Ba1 Ge2 P2 [P4₂mc]
functional: r2SCAN meta-GGA
magnetization M: 0.00 Bohr magnetons per atom